{"formula": "Pb2ZrTaO6", "sg": "Fm-3m, no. 225", "xc": "SevenNet-l3i5 (machine-learned potential)", "energy of formation [eV/atom]": -2.24}